* amorphous Si3N4 with 4.3×10¹⁴ cm⁻² NH2 and 4.3×10¹⁴ cm⁻² NH, reaction RuO4 → RuO4* (in which the surface's Si-N bond parts) at a full inhibitor layer of butylamine (bound by BuNH2 → C4H11N*; 1.7 per nm²), lateral cell area: 1.16 nm²: HSE06-D3(BJ)//r²SCAN+rVV10 (remark: not checked against measurements; from a constrained structure, not a true saddle; its edge-sharing tetrahedra may be unusually reactive; one patch of a glass that a learned potential made; the adsorbed precursor is ionized, so this holds only at about one per cell; the slab has a lower form) activation barrier (from the adsorbed state) 3.64 eV